Calculated properties

GGA-PBEsol gives W2B [I4/mcm] a DOS near EF (about ±0.4 eV) of 0.543 states/eV per atom.
HSE06+D3(BJ) gives HfV3S3Se5 [P3m1] (on the lattice of HfSn3S3Se5) a DOS near EF (about ±0.4 eV) of 0.308 states/eV per atom, a spin polarisation in the vicinity of the Fermi level of 71.47 % and a maximum local spin moment of 1.776 μ_B.
GGA-PBEsol gives Sr2CaFe3Si6 [C2/m] a DOS near EF (about ±0.4 eV) of 0.682 states/eV per atom.
GGA-PBEsol predicts that Pb6S5 [C2/m] (+2% (001) biaxial strain) has a DOS near EF (about ±0.4 eV) of 0.206 states/eV per atom, an E_strain of 2.716 meV/atom and an avg. in-plane stress (+ = tension) of 0.807 GPa.
HSEsol predicts that CaNiRuGe2 [I-4m2] has a DOS near EF (about ±0.4 eV) of 0.263 states/eV per atom.
HSE06 predicts that ordered Ta0.5Nb0.5Co2Al3 [I4/mmm] (+0.5% (100) biaxial strain) has a DOS near EF (about ±0.4 eV) of 0.315 states/eV per atom, an E_strain of 0.605 meV/atom and an avg. in-plane stress (+ = tension) of 1.555 GPa.
r²SCAN+rVV10 gives CaRh2Sn2 [Fmmm] a DOS near EF (about ±0.4 eV) of 0.404 states/eV per atom.
HSE06 gives CuAg7Ge [Imm2] a DOS near EF (about ±0.4 eV) of 0.231 states/eV per atom and a mixing enthalpy with respect to I4/mmm Cu8Ge and I4/mmm Ag8Ge of 31.41 meV/atom.
SOGGA gives Sc6ZnHg2Al3 [Cmmm] a DOS near EF (about ±0.4 eV) of 0.690 states/eV per atom and a mixing enthalpy with respect to P4/mmm Sc2ZnAl and P4/mmm Sc2HgAl of 5.672 meV/atom.
r²SCAN gives CsCl-type VRu a DOS near EF (about ±0.4 eV) of 1.565 states/eV per atom.
r²SCAN+SOC gives HfTi5C3N3 [P4mm] a DOS near EF (about ±0.4 eV) of 0.314 states/eV per atom.
r²SCAN+SOC gives MgMo2O4 [Fd-3m] (at 9 GPa) a DOS near EF (about ±0.4 eV) of 0.440 states/eV per atom.
r²SCAN gives Sc2Ag3 [I4/mmm] a DOS near EF (about ±0.4 eV) of 0.636 states/eV per atom.
r²SCAN predicts that Y2Sc [Cmcm] has a DOS near EF (about ±0.4 eV) of 1.664 states/eV per atom, a free-carrier plasma energy averaged over all directions of 3.310 eV and an orientation-averaged ρλ product of 11.86 10⁻¹⁶ Ω m².
rev-vdW-DF2 predicts that ZrSn3Te8 [P2/m] has a DOS near EF (about ±0.4 eV) of 0.736 states/eV per atom.
N12 gives YSc3Al4Ge4 [Cm] a DOS near EF (about ±0.4 eV) of 0.334 states/eV per atom and a mixing enthalpy with respect to Cmcm ScAlGe and Cmcm YAlGe of 12.29 meV/atom.